Simulation summary

monoclinic PdZnLa<sub>2</sub>O<sub>6</sub> (P2<sub>1</sub>/c), (111) surface plane by r²SCAN → ionization potential (IP) 6.04 eV
Y2CuGe4O12 (P-1), (110) surface by r²SCAN → ionization potential (IP) 6.17 eV
bcc SF<sub>6</sub> (Im-3m), (211) surface plane by r2SCAN+rVV10 → ionization potential (IP) 10.59 eV
LaNb3O9 (C2/m), (31-1) surface by r2SCAN+rVV10 → ionization potential (IP) 6.41 eV